{"compound": "ordered MgSn0.5Ge0.5P2", "space_group": "Pc", "system": "light: 450, lifetime: 1, gap: HSE06, bands: semilocal", "method": "AMSET (on r2SCAN's bands)", "electron mobility μ_n in the solar cell [cm² V⁻¹ s⁻¹]": 104.2, "hole mobility in the cell [cm² V⁻¹ s⁻¹]": 136.0}
{"compound": "Pb5SnO8", "space_group": "P2/m", "method": "AMSET (on r2SCAN's bands)", "electron mobility μ_n in the solar cell [cm² V⁻¹ s⁻¹]": 41.9, "hole mobility in the cell [cm² V⁻¹ s⁻¹]": 42.8}
{"compound": "Zn2SeS", "space_group": "Pca21", "method": "AMSET (on r2SCAN's bands)", "electron mobility μ_n in the solar cell [cm² V⁻¹ s⁻¹]": 343.5, "hole mobility in the cell [cm² V⁻¹ s⁻¹]": 27.0}
{"compound": "ordered Mg0.4Cd0.6GeP2", "space_group": "I-4", "system": "light: 520, lifetime: 1, gap: HSE06, bands: semilocal", "method": "AMSET (on r2SCAN's bands)", "electron mobility μ_n in the solar cell [cm² V⁻¹ s⁻¹]": 518.7, "hole mobility in the cell [cm² V⁻¹ s⁻¹]": 245.7}
{"compound": "wurtzite-stannite copper magnesium tin sulfide", "method": "AMSET (on r2SCAN's bands)", "electron mobility μ_n in the solar cell [cm² V⁻¹ s⁻¹]": 479.9, "hole mobility in the cell [cm² V⁻¹ s⁻¹]": 34.4}
{"compound": "Sr2PtI2", "space_group": "P-3m1", "system": "light: sun, lifetime: 1, gap: HSE06, bands: semilocal", "method": "AMSET (on r2SCAN's bands)", "electron mobility μ_n in the solar cell [cm² V⁻¹ s⁻¹]": 23.6, "hole mobility in the cell [cm² V⁻¹ s⁻¹]": 9.4}
{"compound": "ordered CaMg0.5Zn0.5AsCl", "space_group": "P3m1", "system": "light: 450, lifetime: 1, gap: HSE06, bands: semilocal", "method": "AMSET (on r2SCAN's bands)", "electron mobility μ_n in the solar cell [cm² V⁻¹ s⁻¹]": 127.4, "hole mobility in the cell [cm² V⁻¹ s⁻¹]": 32.6}
{"compound": "ordered Mg0.25Hg0.25Zn0.5S", "space_group": "I-4", "system": "light: 450, lifetime: 1, gap: HSE06, bands: semilocal", "method": "AMSET (on r2SCAN's bands)", "electron mobility μ_n in the solar cell [cm² V⁻¹ s⁻¹]": 142.7, "hole mobility in the cell [cm² V⁻¹ s⁻¹]": 12.8}